Computed values

| Crystal | System | Functional | Remark | Segregation energy from the fifth atomic layer to the top atomic layer (negative if favourable) [eV] | Segregation energy from the fifth atomic layer to the second atomic layer (negative if favourable) [eV] | Segregation energy E_seg in the third atomic layer relative to the fifth (negative if favourable) [eV] | Segregation energy from the fifth atomic layer to the fourth atomic layer (negative if favourable) [eV] | Segregation energy from the fifth atomic layer to the top atomic layer, with that site's H gone to the gas as ½ H2 (negative if favourable) [eV] |
|---|---|---|---|---|---|---|---|---|
| 4H-SiC(11-20):H | neutral P atom on Si's site, A = 1.07 nm² per surface cell | RPBE//r²SCAN+rVV10 | r2SCAN+rVV10 missed its lab check | -0.13 | -0.04 | 0.00 | -0.03 | -1.69 |